Computed values

- Cs2SrYbSb2 (space group P-4m2): HSE06 calculated band gap 1.90 eV